With r2SCAN+SOC, we obtain for Ge5Sb3 (space group No. 221) a volume per atom of 23 Å3/atom.